monoclinic Sr₂ZnO₃ in C2/c, monoclinic, (001) face, 17.7-Å-thick slab
functional: LDA
ionisation energy: 4.80 eV